Simulation summary

DD-RSH-CAM run on bixbyite scandia, interstitial tungsten finished: nearest-neighbor W-O distance (charge state +6) = 1.87 Å, nearest-neighbor W-O distance (charge state +5) = 1.92 Å, nearest-neighbor W-O distance (charge state +4) = 1.96 Å, nearest-neighbor W-O distance (charge state +3) = 2.07 Å, nearest-neighbor W-O distance (charge state +2) = 2.10 Å, nearest-neighbor W-O distance (charge state +1) = 2.15 Å